Simulation summary

Calculations on Al4 As1 In1 Sb4 (R3m, rhombohedral) with r²SCAN yield a CBM effective mass of 0.10 m_0.